{"formula": "trigonal Co-Pd-Cu-Sn compound CoPdCuSn(112̄0) slab", "sg": "P3m1", "case": "t_film = 5.8 Å", "xc": "r2SCAN", "net moment [μB per atom]": 0.47}
{"formula": "HgZnTe2", "sg": "P1", "xc": "HSE06", "calculated widest gap near the Fermi level [eV]": 0.842, "calculated gap between filled and empty levels [eV]": 0.842}
{"formula": "rhombohedral Ga₃B₂NP₄(112̄0) slab", "sg": "R3m", "case": "t_film = 3.4 Å", "xc": "r2SCAN", "mean distance to the nearest neighbour [Å]": 1.907, "distance between the film's outermost nuclei [Å]": 2.605, "shortest distance between two atoms [Å]": 1.827}
{"formula": "orthorhombic ScAl₄As₃Se₃", "sg": "Pmm2", "xc": "PET-OMat-S (machine-learned potential)", "bulk modulus [GPa]": 39}
{"formula": "cubic titanium nickel antimonide TiNiSb(110) slab", "sg": "F4̄3m", "case": "t_film = 8.3 Å", "xc": "r2SCAN", "work function [eV]": 4.45}
{"formula": "Os3As2", "sg": "P-3m1", "xc": "r2SCAN", "calculated band gap [eV]": 0.00}
{"formula": "rhombohedral CsBrF₆", "sg": "R3̄m", "xc": "TM", "remark": "doubtful", "hole mass (harmonic mean over directions) [m_e]": 3.967}
{"formula": "triclinic magnesium lead tin telluride MgPb₃Sn₂Te₆", "sg": "P1̄", "case": "neutral Sn_Te center (next to 2 Mg, 3 Pb and 1 Sn), 36-atom supercell, elemental reference states", "xc": "optB86b-vdW", "remark": "doubtful: it includes the strain energy of another functional's geometry", "defect formation energy [eV]": 2.08}
{"formula": "ScPS₄", "case": "Ti_Sc center in a sheet, site fraction 1/6", "xc": "HSE06", "substitution energy [eV]": 1.50}
{"formula": "Zr2Nb2Fe4As3P", "sg": "Pm", "xc": "r2SCAN", "mean distance from P to its 9 nearest neighbours [Å]": 2.499, "mean distance from As to its 9 nearest neighbours [Å]": 2.561}
{"formula": "MgCd3O4", "sg": "Cmmm", "case": "neutral H interstitial, 32-atom cell", "xc": "r2SCAN", "calculated widest gap near the Fermi level [eV]": 0.339, "calculated gap between filled and empty levels [eV]": 0.000}
{"formula": "tetragonal Ag-Cu compound Ag₄Cu", "sg": "I4/mmm", "case": "neutral Ag_Cu center, 25-atom cell, Cu-rich growth conditions", "xc": "PBEsol", "defect formation energy [eV]": -0.06}
{"formula": "monoclinic iron platinum antimonide FePtSb₆", "sg": "C2/m", "case": "Ir_Pt center, site fraction 1/4", "xc": "r2SCAN", "lattice constant a [Å]": 13.06, "lattice constant b [Å]": 9.234, "lattice constant c [Å]": 9.237, "mean distance from the doped site to its 6 nearest neighbours [Å]": 2.634, "change in volume per atom [%]": -0.065}
{"formula": "orthorhombic Ca-Rh-Sn compound CaRhSn₂(001) slab", "sg": "Cmcm", "case": "t_film = 3.7 Å", "xc": "PBEsol", "density of states within about 0.2 eV of the Fermi level [states/eV per atom]": 1.084}
{"formula": "perovskite MnTiO₃(100) slab", "case": "t_film = 10.6 Å", "xc": "PET-OMat-S (machine-learned potential)", "remark": "not the ground state", "surface energy [J/m²]": 0.84}
{"formula": "trigonal Ir-Co-Ni compound IrCo₄Ni₃", "sg": "P3m1", "xc": "MACE-MPA-0 (machine-learned potential)", "shear modulus (Hill average) [GPa]": 102.0, "Young's modulus (Hill average) [GPa]": 266.1, "elastic constant C11 [GPa]": 394.3, "elastic constant C12 [GPa]": 186.9, "elastic constant C13 [GPa]": 124.6, "elastic constant C33 [GPa]": 381.1}
{"formula": "hexagonal Ge₅Si(101̄1) slab", "sg": "P6̄2m", "case": "8.8 Å slab, dangling bonds saturated with H", "xc": "HSEsol", "calculated band gap [eV]": 1.94}
{"formula": "rhombohedral Ti-Mo-Al compound Ti₃Mo₃Al₂", "sg": "R32", "case": "neutral Cᵢ center, supercell of 32 atoms", "xc": "PBEsol", "density of states within about 0.4 eV of the Fermi level [states/eV per atom]": 1.002}
{"formula": "orthorhombic barium strontium silicide BaSrSi(100) slab", "sg": "Pnma", "case": "t_film = 12.6 Å", "xc": "PET-OMat-S+D3(BJ) (machine-learned potential)", "surface energy [J/m²]": 0.60}
{"formula": "monoclinic lanthanum zinc hafnium arsenide LaZnHfAs₃", "sg": "P2₁/m", "case": "neutral Zn_As center (next to 1 Hf, 2 La and 3 Zn), supercell of 24 atoms", "xc": "r2SCAN+rVV10", "density of states within about 0.4 eV of the Fermi level [states/eV per atom]": 0.238}
{"formula": "WTiSiGe3", "sg": "C2", "xc": "PBEsol+DMFT", "largest lasting moment of a d shell in the paramagnet [μB]": 0.093, "largest instantaneous moment of a d shell [μB]": 1.631, "mass enhancement of the quasiparticles": 1.064}
{"formula": "wurtzite CdO", "sg": "P63mc", "case": "(11-20) surface, 14.5 Å film", "expt.": "bulk CdO (Fm-3m): optical gap = 2.5 eV", "xc": "LDA", "calculated band gap [eV]": 0.32}
{"formula": "tetragonal Na₅BrI₄(100) slab", "sg": "I4/mmm", "case": "t_film = 9.0 Å", "xc": "PET-MAD-S 1.6 (machine-learned potential)", "surface energy [J/m²]": 0.24}
{"formula": "monoclinic Fe-Ir-Rh compound FeIr₄Rh₃(010) slab", "sg": "C2/m", "case": "t_film = 4.0 Å", "xc": "optB88-vdW", "density of states within about 0.2 eV of the Fermi level [states/eV per atom]": 1.350, "spin polarisation near the Fermi level [%]": 1.37, "largest spin moment on one atom [μB]": 2.955}
{"formula": "Pd2PtCu2", "sg": "Pm", "xc": "HSE06", "calculated band gap [eV]": 0.00}
{"formula": "rhombohedral La₂PTe(112̄0) slab", "sg": "R3m", "case": "t_film = 4.2 Å", "xc": "HSE06", "density of states within about 0.2 eV of the Fermi level [states/eV per atom]": 0.576}
{"formula": "tetragonal La-Ga-Al compound LaGa₆Al", "sg": "P4/mmm", "case": "neutral v_Al center, 32-atom supercell, elemental reference states", "xc": "r2SCAN", "defect formation energy [eV]": 0.27}
{"formula": "trigonal Sc-Cu-Sn compound Sc₃Cu₄Sn₂", "sg": "P31m", "case": "neutral v_Sc center, supercell of 27 atoms", "xc": "HSEsol", "density of states within about 0.4 eV of the Fermi level [states/eV per atom]": 0.450}
{"formula": "orthorhombic lanthanum rhodium gold antimonide La₂Rh₃AuSb₄", "sg": "C222", "case": "Zr_La center, site fraction 1/6", "xc": "PBEsol", "density of states within about 0.4 eV of the Fermi level [states/eV per atom]": 0.449}
{"formula": "rhombohedral copper aluminum selenide CuAlSe₂(112̄0) slab", "sg": "R3m", "case": "t_film = 9.9 Å", "expt.": "bulk CuAlSe2 (chalcopyrite, I-42d): band gap = 2.67 eV", "xc": "HSEsol", "calculated smallest direct gap [eV]": 1.511}
{"formula": "cubic Ca-Y-Pt compound CaYPt₂", "sg": "Fm3̄m", "case": "Au_Pt center, site fraction 1/16", "xc": "r2SCAN+SOC", "remark": "doubtful", "substitution energy [eV]": 0.42}
{"formula": "hexagonal hafnium sulfide Hf₂S", "sg": "P6₃/mmc", "case": "I_S center, site fraction 1/8", "xc": "TM", "remark": "doubtful: it includes the strain energy of another functional's geometry", "substitution energy [eV]": 3.68}